Q: What does ωB97M-V//r²SCAN+rVV10 give for the reaction H* + H* → H2(g) (recombinative desorption) at two bonded surface atoms (Ga-H and N-H) on GaN (10-10) surface, otherwise clean (1.32 nm² cell) (remark: not checked against measurements)?
A: The reaction energy with products at infinite separation is 2.03 eV, the reaction energy, final state = products on the surface before desorption is 1.85 eV and the product desorption energy is 0.18 eV.

Q: What does rev-vdW-DF2 give for the reaction Ru(EtCp)2* → Ru(cyclo[C(CHCH3)CHCHCHCH])(EtCp)* + H* on Ru(0001) (remark: this method puts whole depositions too far uphill)?
A: The reaction energy relative to isolated adsorbed species, without coadsorbate interactions is -2.03 eV.

Task: estimate the RPBE//rev-vdW-DF2 result for CH3C(CH2)(CH3)N* → CH3C(CH2)CH3* + N* on Mo(321) (remark: not checked against measurements).
Answer: reaction energy relative to isolated adsorbed species, without coadsorbate interactions -0.60 eV

Task: estimate the optB88-vdW//rev-vdW-DF2 result for the reaction CH2NH* → CHNH* + H* on Si-terminated tetragonal WSi2(112) (remark: not checked against measurements).
Answer: reaction energy relative to isolated adsorbed species, without coadsorbate interactions 0.25 eV